Computed values

Within PET-OMat-S (machine-learned potential), Cs₂Rb₂NiPdSe₄ (Pmm2) is found to have a lowest optical phonon at the zone centre (negative if imaginary) of 14.09 cm⁻¹.

Cs₂RhBr₅ (P4/mmm) was studied in r²SCAN (remark: doubtful), where its density of states within about 0.2 eV of the Fermi level equals 1.089 states/eV per atom.

Within GGA-PBEsol, Cs₂MgZnP₂ (P4̄m2) is found to have an energy of formation of -0.53 eV per atom.

In₅NP₂As₂ (R3m) was studied in GFN1-xTB (tight binding), where its volume equals 25.0 Å³ per atom.

Sc₃Ni (Cmcm) was studied in GGA-PBEsol, where its volume equals 19.9 Å³ per atom.

Within r²SCAN, Sc4PdPt2Ga (R-3m) (-0.75% uniaxial strain along [0001]) is found to have a mean transverse strain of 0.227 %.

Within HSE, Ga₄SiC₄ (P6₃mc) (under biaxial strain of -0.75% in the (0001) plane) is found to have a calculated smallest direct gap of 2.896 eV.

MgV₃N (Pm3̄m) was studied in GGA-PBEsol, where its density of states within about 0.2 eV of the Fermi level equals 1.451 states/eV per atom, its spin polarisation near the Fermi level equals -0.76 %, its shear modulus (Hill average) equals 48.53 GPa, its Young's modulus (Hill average) equals 134.2 GPa, its elastic constant C11 equals 250.5 GPa and its elastic constant C12 equals 161.3 GPa.